Q: What does r2SCAN meta-GGA give for the (101) Ta4CoSi surface in P4/mcc, tetragonal (5.8 Å thick)?
A: The work function φ is 4.22 eV.

Q: What does r2SCAN meta-GGA give for Cd6Hg2PS7 in Imm2, orthorhombic (pair in the far arrangement) (remark: doubtful)?
A: The E(pair) − E(isolated defects) is -0.573 eV.

Task: estimate the r2SCAN meta-GGA result for the (101) ThCr2Si2-type BaRu2As2 surface (11.8 Å thick).
Answer: density of states N(E) averaged over approximately E_F ± 0.2 eV 0.568 states/eV per atom

Q: What does AM05 give for Cd2SiGeO6 in R3, rhombohedral?
A: The cell volume per atom is 11.0 Å3/atom.